[r²SCAN] ordered Hf0.5Zr0.5Se0.5S0.5Te, two-dimensional crystal: E_mix (reference: HfZrSe2Te2 and HfZrS2Te2 sheets of the same type) = 1.615 meV/atom